First-principles data

According to r2SCAN+rVV10, Fe5CoNi4 (P4/mmm) (remark: doubtful: it includes the strain energy of another functional's geometry) has an energy of formation of -0.1 eV per atom.
At the PBEsol+SOC level, WHf2S6 (P-31m) shows a density of states within about 0.4 eV of the Fermi level of 0.529 states/eV per atom.
According to r2SCAN meta-GGA, a Cu-on-Ni substitution (Cu_Ni) (4-fold site) in CaLa2Ni4Ga2 (C2/m) (1 in 12) has a density of states within about 0.4 eV of the Fermi level of 0.610 states/eV per atom.
According to r2SCAN+D3(BJ)-ATM, the (001) face of LaAl3O6 (C2/c) (8.2 Å film) has an electron affinity of 2.3 eV.
According to r2SCAN meta-GGA, the (110) face of Nb2Rh2InSb (I-42d) (8.7 Å film) has a surface energy of 2.0 J/m².
According to DFT (PBEsol), the (010) surface of Ca3Zn4 (Immm) (6.6 Å film) (remark: doubtful) has a density of states within about 0.2 eV of the Fermi level of 0.762 states/eV per atom.
At the HSEsol level, the (11-20) surface of MgHgZn2S4 (R3m) (3.9 Å film) shows a calculated band gap of 3.6 eV.
According to SOGGA11, neutral O at an interstitial site (O_i) in InSeS (P21/c) (24-atom cell, from the pure elements) (remark: doubtful: it includes the strain energy of another functional's geometry) has a defect formation energy of 0.1 eV.
At the MACE-MPA-0 (machine-learned potential) level, the (001) face of SrRhAs (P213) (13.0 Å film) shows a surface energy of 0.7 J/m².
According to DFT (PBEsol), Nb3Co8Al (P3m1) has a lattice constant a of 4.682 Å and a lattice constant c of 7.610 Å.
At the DFT-LDA level, the (11-20) face of HgZn2S2Se (R3m) (3.9 Å film) shows an electron affinity of 3.7 eV.
According to DFT (PBEsol), the (010) surface of Ba2PtPd (P21/m) (6.9 Å film) has a surface energy of 0.7 J/m².
According to DFT (PBEsol), the (001) face of pyrite-type platinum pernitride (7.2 Å film) has a surface energy of -0.4 J/m².
At the r2SCAN meta-GGA level, ScGaSi2O7 (C2) shows an elastic Debye temperature of 674.2 K.
According to DFT-LDA, neutral Ca on the Ba site (Ca_Ba) in ordered Ba0.5Ca0.5N2 (C2) (24-atom cell, from the pure elements) (remark: doubtful: it includes the strain energy of another functional's geometry) has a defect formation energy of 0.5 eV.
According to r2SCAN meta-GGA, CuInSTe (Cc) has a calculated widest gap near the Fermi level of 0.448 eV and a calculated gap between filled and empty levels of 0.448 eV.
At the PBEsol+DMFT level, Mn7FePd6Ni2 (C2) (remark: not the ground state) shows a largest lasting moment of a d shell in the paramagnet of 3.848 μB and a largest instantaneous moment of a d shell of 3.947 μB.
According to SCAN+rVV10, neutral Sc on the Pd site (Sc_Pd) in Sc2Pd2Sn (R-3m) (35-atom cell) has a density of states within about 0.4 eV of the Fermi level of 0.450 states/eV per atom.
At the HSE06 hybrid DFT level, a Cd-on-vanadium substitution (Cd_V) (7-fold site) in V5Se4 (I4/m) (1 in 15) shows a density of states within about 0.4 eV of the Fermi level of 0.414 states/eV per atom.
According to MS-PBEl, a Li-on-Ru substitution (Li_Ru) in marcasite-type ruthenium dinitride (1 in 8) (remark: doubtful: it includes the strain energy of another functional's geometry) has a substitution energy of -0.9 eV.
At the DFT (PBEsol) level, an As-on-Sb substitution (As_Sb) in PtSbSe (P3m1) (1 in 9) shows a density of states within about 0.4 eV of the Fermi level of 0.442 states/eV per atom.
According to MVS, the (10-11) surface of Ta7Rh6 (R-3m) (4.4 Å film) has a work function of 4.1 eV.
At the r2SCAN meta-GGA level, the (010) face of RhGeO4 (Cmmm) (12.6 Å film) shows a surface energy of 1.5 J/m².
At the r2SCAN meta-GGA level, neutral Ar at an interstitial site (Ar_i) in Ba2Sr2Pd (P4/mmm) (30-atom cell) shows a density of states within about 0.4 eV of the Fermi level of 0.816 states/eV per atom.
At the r2SCAN meta-GGA level, a neutral vacant Mg site (Va_Mg) (site 2 of 2) in Mg2CdO3 (Cc) (36-atom cell) shows a calculated widest gap near the Fermi level of 1.785 eV and a calculated gap between filled and empty levels of 0.000 eV.
According to DFT-LDA, Sn substituting for V in TiVMo6 (P4/mmm) (1 in 4) (remark: doubtful: it includes the strain energy of another functional's geometry) has a substitution energy of 1.3 eV.
At the r2SCAN meta-GGA level, the (001) face of VPtB (Cmcm) (5.8 Å film) shows a surface energy of 2.8 J/m².
At the HSE06 hybrid DFT level, Cs2PbBrI3 (Immm) shows a calculated smallest direct gap of 2.508 eV.
According to r2SCAN meta-GGA, the (100) face of BaBi5 (Immm) (7.6 Å film) has a mean distance to the nearest neighbour of 3.177 Å, a distance between the film's outermost nuclei of 4.955 Å and a shortest distance between two atoms of 2.962 Å.
According to DFT-LDA, the (001) face of PdNi2Sn4 (C2/m) (5.1 Å film) (remark: doubtful) has a density of states within about 0.2 eV of the Fermi level of 0.658 states/eV per atom.
At the DFT (PBEsol) level, a film, in (110) orientation, of NiAlP (about 12 Å thick (on the ordered crystal's own axes), with Tl for the outermost Al) shows a calculated band gap of 0.0 eV.
At the PET-MAD-S 1.6 (machine-learned potential) level, a neutral vacant W site (Va_W) in ScWF6 (Fm-3m) (32-atom cell, from the pure elements) shows a defect formation energy of -0.4 eV.